{"compound": "the reaction Al(iPr-amd)(C2H5)* → Al(iPr-amd)* + C2H5* on Al-terminated NiAl(100)", "system": "iPr-amd: N,N'-diisopropylacetamidinate", "method": "r2SCAN+rVV10//rev-vdW-DF2", "remark": "the same calculation in rev-vdW-DF2 missed its lab check; the barrier may be far too high, as the top wasn't joined to the reactant; no saddle, as the path falls straight to the products", "energy of the proposed path's top above the adsorbed reactant [eV]": 1.26}